DFT results

Formula & Space group & Case & Theory & Ionization potential [eV] \\
\hline
Ba2ZnMoO6 & Fm-3m & (111) surface, ending in half a plane of Zn over BaO3, from the bulk band edges & HSE06 & 5.50 \\